HSE06 run on AlSn5Co6 [Cmmm], +3.6% biaxial strain in the (010) plane finished: theoretical Eg = 0.00 eV
LDA+U run on ReKCsBr6 [F-43m] (remark: not the ground state) finished: theoretical Eg = 0.28 eV
mBEEF run on Nb2WS4Se2 [P3m1], +3% biaxial strain in the (0001) plane finished: theoretical Eg = 0.00 eV
BEEF-vdW run on Al2Mn7 [P-3m1] (remark: doubtful) finished: theoretical Eg = 0.00 eV
HSE06 run on NaBe2Zn2P3 [C2/m], R-3m order with 67% unlike pairs finished: theoretical Eg = 0.93 eV
HISS run on Bi2Cu4AgNi5 [Cm] finished: theoretical Eg = 0.00 eV
HSE06 run on NpBaO3 [Pm-3m] (remark: doubtful) finished: theoretical Eg = 0.00 eV
GGA-PBEsol run on RuW2 [P-3m1] finished: theoretical Eg = 0.00 eV
LC-ωPBE run on HgLiNaTe2 [I-4m2] finished: theoretical Eg = 5.34 eV
M06-SX run on PtHf3Se8 [P1], -1% biaxial strain in the (001) plane finished: theoretical Eg = 1.25 eV
HSE06 run on PtSnTiSe6 [P312], at 8 GPa finished: theoretical Eg = 0.00 eV
evGW0@r2SCAN run on GaHgCdCuSe4 [I-4] finished: theoretical Eg = 0.45 eV
GGA-PBEsol run on SnLa2SrO6 [R3], +2% biaxial strain in the (0001) plane, other dimensions held finished: theoretical Eg = 3.17 eV
r²SCAN run on PdBaS3 [P6_3/mmc] finished: theoretical Eg = 0.32 eV
HSE06 run on InB3P3As [Cm], +1% biaxial strain in the (001) plane finished: theoretical Eg = 0.69 eV
optB88-vdW run on HfNF [R-3m] finished: theoretical Eg = 2.49 eV